{"compound": "4H-SiC", "space_group": "P63mc", "system": "F on C's site next to Ti on Si's site, 4H polytype, charge 0, spin 1/2, on the hexagonal site of Si and the quasi-cubic site of C, about Cs symmetry, nucleus: Si with 4 C at 1.86 to 1.91 Å, 3.09 Å from the atom with the most spin, mean of 2 alike", "method": "PBEsol on HSE06 geometries", "remark": "the isotropic part lacks core polarization", "²⁹Si isotropic hf coupling (A_xx + A_yy + A_zz)/3 [MHz]": -8.66, "anisotropic part b of the silicon-29 hyperfine interaction (where A∥ = a + 2b) [MHz]": 0.37}
{"compound": "sapphire (Al₂O₃)", "system": "iridium in an interstitial position, charge +2, spin 1/2, about Ci symmetry, nucleus: Al with 6 O at 1.81 to 2.09 Å, 2.87 Å from the atom with the most spin, mean of 2 alike", "method": "r2SCAN on HSE06 geometries", "²⁷Al quadrupolar coupling constant [MHz]": 2.77, "net spin within the atom's Voronoi cell [electrons]": -0.001}
{"compound": "zinc-blende GaSb", "system": "hydrogen in an interstitial position, charge -1, no free-carrier scattering, 1e20 defects/cm³", "method": "r2SCAN + T-matrix and Boltzmann transport", "remark": "this method missed its lab check on dopants that give free carriers; the defect's scattering is probably a little low", "lattice thermal conductivity κ_L at 300 K for a boundary mean free path of 20 nm [W/(m·K)]": 3.51, "lattice thermal conductivity κ_L at 300 K for a boundary mean free path of 100 nm [W/(m·K)]": 6.67, "lattice thermal conductivity κ_L at 300 K for a boundary mean free path of 1000 nm [W/(m·K)]": 12.0}
{"compound": "In-Zn-O in the amorphous phase (In:Zn at. ratio 5:1)", "system": "O atom (bonded to 4 In; 3.48 Å from the defect) at interstitial H (charge -1; as H on metal; nearest metals In at 1.8 Å, In at 2.3 Å, In at 2.4 Å, In at 3.6 Å and In at 3.7 Å)", "method": "LAK on r2SCAN geometries", "remark": "such values missed their lab check; a learned potential made the glass; usually not the lowest form at this charge; includes a lasting rearrangement of the glass", "¹⁷O quadrupolar coupling constant C_Q [MHz]": 1.79}
{"compound": "the aqueous equilibrium [TiO(C3H4O4)(H2O)4]²⁺ ⇌ [TiO(C3H3O4)(H2O)3]⁺ + H2O + H⁺", "system": "ligand, in any protonation state: malonate", "method": "ωB97M-V/SMD//B3LYP-D4 with 12 explicit outer waters", "remark": "this method missed its lab check; the method's mean absolute error on like measurements is 1.6 log units", "pKa (25 °C)": -3.6, "standard reaction Gibbs energy at 25 °C [kJ/mol]": -20.4}
{"compound": "the aqueous cleavage of the Hf-O bond of Hf(OH)3-OHf(OH)3 (a cluster model of HfO2) by H3PO4", "system": "no further explicit waters, etchant at 1 mol/L, a path on which the metal first binds the new group", "method": "ωB97M-V/SMD//B3LYP-D4", "remark": "this method missed its lab check; the metal has fewer neighbors than in many solids, so may react far more easily than its film; the metal may hold too few waters; ωB97M-V's barriers on metals are below measured ones; forms with a further bridge, which can be much lower, were left out", "activation free energy at 25 °C (largest rise from the reactants or any earlier minimum, on or off the pathway) [kJ/mol]": 64.8, "lg(k/s⁻¹) per bond from Eyring theory at 25 °C and c(etchant) = 1 mol/L": 1.4}
{"compound": "amorphous AlOF", "system": "ligand transfer F* + Ga(CH3)3 → CH3* + GaF(CH3)2, which hands CH3 to a top Al atom (originally bonded to 4 F and 2 O), 1.39 nm² cell", "method": "HSE06-D3(BJ)//r2SCAN+rVV10", "remark": "r2SCAN+rVV10 missed its lab check on barriers; a higher saddle may lie on the way; a lower path may exist; one site of one small amorphous model; the barrier may be largely the molecule's release from another site; the starting site has a lower form", "activation energy from the adsorbed state [eV]": 0.86, "ΔE_TS (relative to the separated reactants) [eV]": -0.08, "backward barrier from the adsorbed product state [eV]": 0.15}
{"compound": "amorphous mixed oxide of indium, gallium and zinc in the atomic proportions 1:4:1", "system": "O atom (bonded to 2 Ga and 1 Zn at 1.85 to 1.87 Å), defect-free, quenched sample 7", "method": "r2SCAN with semicore states", "remark": "such values missed their lab check; a learned potential made the glass", "¹⁷O quadrupolar coupling constant C_Q [MHz]": 4.26}
{"compound": "bare (100) face of TiN", "system": "C atom (in C2H6Al; bonded to 3 H and Al; one of 2 alike) of the adsorbed product of the step AlMe3 → AlMe2* + Me*, coverage 0.86 per nm²", "method": "PBEsol ΔSCF on r2SCAN+rVV10 geometries", "remark": "not checked against measurements; the program warned about the relaxation's electronic state; the product may have lower forms", "C 1s CLS (reference: C bonded to 3 H and Al in TMAl gas, WF of the adsorbate-free surface added) [eV]": -2.41}
{"compound": "diamond (C)", "system": "substitutional calcium, neutral", "method": "hybrid DFT (HSE06)", "remark": "rough, as its electronic state depends on the k-points", "Ca–C interatomic distance (2 closest C neighbours) [angstrom]": 1.81, "Ca–C stretching force constant for the 2 nearest C neighbors [eV/Å²]": 27.5, "distance from Ca to each of its 3rd to 4th closest C neighbors [angstrom]": 2.05, "Ca–C bond-stretching force constant k (3rd–4th closest C atoms) [eV/Å²]": 19.3}
{"compound": "hydroxyl-covered MgO(111) with a starting bridging OH coverage of 13.1 nm⁻², after ligand exchange of 13.1 OH per nm² for Br", "system": "0.92 nm² cell", "method": "r2SCAN+rVV10", "remark": "a rebuilt layer, which a real surface needn't reach; from a provisional projection", "ICOHP(Br-Mg), mean for added Br bonded to 2 Mg [eV]": -1.43, "mean ICOBI per Br–Mg bond, added Br with 2 Mg neighbours": 0.23}
{"compound": "hexagonal V₂AlC", "space_group": "#194", "system": "potassium diffusing by the vacancy mechanism, on Al's site, paired with a vacancy of Al", "method": "DFT (r2SCAN)", "remark": "this method missed its lab check; diffusion in real samples may be far faster", "diffusion activation energy at the equilibrium vacancy concentration, bulk Al reference [eV]": 3.27}
{"compound": "H_Ir in the first atomic plane of stepped Ir(211)", "system": "H sits at the side of the vacancy, whose formation is included", "method": "rev-vdW-DF2", "z(H) − z(top atoms of clean surface) [angstrom]": 0.35, "Δr(H) relative to the lattice site [angstrom]": 1.73, "shortest H–Ir distance [angstrom]": 1.80, "net Bader charge of H [e]": -0.12, "maximum atomic displacement d_max in the host [angstrom]": 0.12}
{"compound": "subsurface interstitial N under the Mo(111) surface", "system": "the most weakly bound atom of an adsorbed layer of 9.7 N atoms/nm² (5 per cell), with the others left on the surface, most stable site 2.15 to 4.3 Å deep", "method": "rev-vdW-DF2", "remark": "the layer reconstructs the surface, and other reconstructions may be lower", "wavenumber ν̃ of the lowest of three localised nitrogen vibrations in a static lattice [cm-1]": 414, "vibrational wavenumber of N in the frozen host (intermediate mode of three) [cm-1]": 528, "highest of three vibrational eigenfrequencies with only the N atom free to move [cm-1]": 658}
{"compound": "hexagonal TaSi₂", "space_group": "#180", "system": "oxygen in an interstitial position, under 1 bar each of H2O and H2, if no compound forms", "method": "r2SCAN+rVV10 on rescaled r2SCAN geometries", "remark": "not checked against measurements", "log10 of the oxygen solubility (atoms per host atom) at 100 °C": -30.9, "log10 of the oxygen solubility (atoms per host atom) at 400 °C": -18.1, "log10 of the oxygen solubility (atoms per host atom) at 800 °C": -11.9}
{"compound": "gas-phase ligand exchange Ir(cod)Cp + AlH3 → IrH(cod) + AlH2Cp", "system": "cod: 1,5-cyclooctadiene", "method": "PBE0-D3(BJ)//ωB97X-D3(BJ)", "remark": "not checked against measurements", "H(products) − H(reactants) at 298 K [kJ/mol]": 140.3}
{"compound": "Ga-Zn-O in the amorphous phase (Ga:Zn at. ratio 1:1)", "system": "O atom (neighbours Ga at 1.84 Å (which has 4 O), Zn at 1.97 Å (4 O), Zn at 2.02 Å (3 O), Zn at 2.18 Å (4 O); 2.63 Å from the defect) at an O vacancy holding one H (charge 0; as H on metal; the missing O was bonded to 1 Ga and 3 Zn; nearest metals Zn at 1.7 Å, Zn at 2.0 Å, Ga at 2.2 Å, Zn at 2.7 Å and Zn at 3.0 Å)", "method": "LAK on r2SCAN geometries", "remark": "not checked against measurements; a learned potential made the glass; it may ionize in a larger cell; this form is never the stable one in HSE06", "¹⁷O a_iso [MHz]": -96.0, "principal ¹⁷O HFCC (smallest in magnitude) [MHz]": -88.0, "¹⁷O hyperfine tensor eigenvalue of second-largest magnitude [MHz]": -88.0, "largest-magnitude principal value of the ¹⁷O hyperfine tensor [MHz]": -112}
{"compound": "cubic TaC", "space_group": "#225", "system": "isolated [110] wire in vacuum, 0.6 nm in diameter,, 8 atoms per repeat, as Ta4C4, 300 K, current along the wire", "method": "DFT (r2SCAN)", "remark": "not checked against measurements; magnetic here, unlike the bulk, perhaps spuriously", "ballistic quantum conductance at ΔE_F = -0.2 eV [G₀]": 1.08, "ballistic quantum conductance at ΔE_F = -0.1 eV [G₀]": 0.995, "ballistic quantum conductance at ΔE_F = +0.1 eV [G₀]": 1.23, "ballistic quantum conductance at ΔE_F = +0.2 eV [G₀]": 2.81}
{"compound": "MoF₄ adsorbed on Si-terminated Mo₃Si(110) with 17.7 × 10¹⁴ atoms/cm² of predeposited Si", "system": "1.35 nm² cell", "method": "rev-vdW-DF2", "remark": "the surface itself rearranges; the search may have missed a lower arrangement of the layer", "q_Bader(ads) [e]": -0.98, "adsorption-induced work function change [eV]": 0.38, "highest-frequency harmonic mode of the adsorbate [cm-1]": 612}
{"compound": "single hafnium adatom at an A-type step, with its square microfacet, on Ni(111)", "method": "r2SCAN+rVV10", "adatom energy at the step bottom relative to the terrace [eV]": -1.211}
{"compound": "amorphous mixed oxide of indium, gallium and zinc in the atomic proportions 5:1:3", "system": "In atom (bonded to 5 O; 2.79 Å from the defect) at interstitial H (charge +1; as a hydroxyl; nearest metals Zn at 2.6 Å, In at 2.6 Å, In at 2.7 Å, In at 2.7 Å and In at 2.8 Å)", "method": "HSE06 on r2SCAN geometries", "remark": "such values missed their lab check, which had only other elements; a learned potential made the glass", "C_Q(¹¹⁵In) [MHz]": -193}
{"compound": "AlN (10-10) face with all top aluminum sites singly occupied by OH and all top nitrogen sites singly occupied by hydrogen", "system": "Hf atom (in C8H25HfN4; bonded to 4 N, and to 2 O of the surface) of reacted Hf(NMe2)4 (split into C6H18HfN3 (on O) and C2H7N (with H from the slab, with no bond to the surface)), coverage 1.08 per nm²", "method": "r2SCAN on r2SCAN+rVV10 geometries", "remark": "the surface is metastable, as it has a lower form; other products may be lower", "net Bader charge of the hafnium atom in the ground state [e]": 2.48, "final-state Bader charge of Hf, including the core-hole charge [e]": 2.50, "adsorbate's uptake of Bader electrons in response to core ionisation (overstates the charge transfer)": 0.23}
{"compound": "hydrogen interstitial (H_i) in amorphous In-W oxide with In:W = 14:1", "system": "156-atom sample no. 5, Fermi level at the conduction band minimum, against ½H2", "method": "DFT (r2SCAN)", "remark": "a learned potential made the glass; the activation energy is too high, to judge by measurements on In-Ga-Zn oxides", "E_f + E_m (lowest formation energy, long-range migration barrier), q = +1 [eV]": -0.22}
{"compound": "C diffusion along the [1-210] symmetric tilt boundary with a (10-13) boundary plane in hcp Ru", "method": "DFT (r2SCAN)", "remark": "this method missed its lab check", "E_a along [1-210], with any defect formation energy included [eV]": 1.60, "E_a along [30-3-2], with any defect formation energy included [eV]": 2.55, "change in diffusion activation energy from bulk to boundary (direction of lowest activation energy) [eV]": 0.15, "segregation-corrected activation energy difference, Q_gb + E_seg − Q_bulk (easiest direction) [eV]": -1.19}
{"compound": "aqueous complexation reaction [Mn(C₂H₃N₃)(H₂O)₅]2+ + C₂H₃N₃ = [Mn(C₂H₃N₃)₂(H₂O)₄]2+ + H₂O", "system": "ligand, in any protonation state: 1,2,4-triazole", "method": "ωB97M-V/SMD//B3LYP-D4 with 12 explicit outer waters", "remark": "this method missed its lab check; the method's mean absolute error on like measurements is 2.5 log units", "log K for binding at 25 °C": 1.0, "standard reaction Gibbs energy at 25 °C [kJ/mol]": -5.6}
{"compound": "H₃PO₄ attack on SiH₃–NHSiH₃ (molecular model of hydrogen-rich SiN_x or polysilazane) in water with cleavage of the Si–N bond", "system": "3 further explicit waters, etchant at 1 mol/L, associative path", "method": "ωB97M-V/SMD//B3LYP-D4", "remark": "this method missed its lab check", "G(reactant complex) − G(separated reactants) at 25 °C [kJ/mol]": 32.5, "free energy ΔG of the reaction intermediate referenced to infinitely separated reactants (adduct, 25 °C) [kJ/mol]": -0.1, "G_rel(TS2) at 25 °C (Si–N bond rupture, isolated reactants = 0) [kJ/mol]": 11.2, "Gibbs free energy change from the separated reactants to the product complex at 25 °C [kJ/mol]": -24.6}
{"compound": "cubic Ga₇AlAs₈", "space_group": "#216", "system": "ruthenium in an interstitial position, an ordered alloy, with the pure elements as reservoirs", "method": "hybrid DFT (HSE06)", "remark": "a lower state may be missing; a hybrid suits this metal reservoir poorly; not checked against measurements", "formation energy with the Fermi level at midgap [eV]": 2.29, "lowest-formation-energy charge state at midgap [e]": 0.00, "ΔE_f(q = +2) with the Fermi energy at the VBM [eV]": 1.43, "ΔE_f(q = +1) with the Fermi energy at the VBM [eV]": 1.65, "ΔE_f(q = 0) with the Fermi energy at the VBM [eV]": 2.29}
{"compound": "the gas-phase silylation Al(CH3)2Cl + Si2Cl6 → Al(SiCl3)(CH3)Cl + SiCl3CH3", "method": "r2SCAN-D4//ωB97X-D3(BJ)", "remark": "not checked against measurements", "H(products) − H(reactants) at 298 K [kJ/mol]": -20.9}
{"compound": "monoclinic ZrO2", "space_group": "P21/c", "system": "Sc on Zr's site next to Sc on Zr's site, charge 0", "method": "DFT (r2SCAN)", "q_Bader(O) for one atom 4.0 Å from the defect center [e]": -1.35, "q_Bader(O) for one atom 4.1 Å from the defect center [e]": -1.36, "q_Bader(O) for one atom 4.6 Å from the defect center [e]": -1.31, "q_Bader(O) for one atom 4.9 Å from the defect center [e]": -1.34, "q_Bader(Zr) for one atom 5.4 Å from the defect center [e]": 2.66}
{"compound": "Mg substituting for one Si atom in the outermost atomic layer of Si-terminated ZrSi₂(021)", "system": "axes c < a < b", "method": "r2SCAN+rVV10 on rescaled rev-vdW-DF2 geometries", "remark": "the same calculation in rev-vdW-DF2 missed its lab check on pure metals; metastable, as the impurity lies lower away from the site", "substitution energy of Mg for Si relative to bulk Mg and bulk Si [eV]": 0.52, "energy change on moving the impurity to this site from an equivalent site 5.6 Å below the surface [eV]": -0.94}
{"compound": "SiH₂Cl on Ni/Si-terminated NiSi(111) in the presence of preadsorbed CO (8.6 × 10¹⁴ cm⁻²)", "system": "1.16 nm² cell", "method": "rev-vdW-DF2", "remark": "the layer rearranges into a higher form than its reference, and a lower one may exist", "shortest Si_ads–Si_surf distance [angstrom]": 2.37, "adsorbate Si–H bond length [angstrom]": 1.49, "adsorbate Si–Cl bond length [angstrom]": 2.07}
{"compound": "trigonal Ni₂Al₃", "space_group": "#164", "system": "helium in an interstitial position, most stable site, He next to 8 Al and 6 Ni", "method": "DFT (r2SCAN)", "minimum He-Al distance [angstrom]": 2.47, "minimum He-Ni distance [angstrom]": 2.89, "separation of the helium atom from the closest ideal He-neighboring aluminum lattice site [angstrom]": 2.42}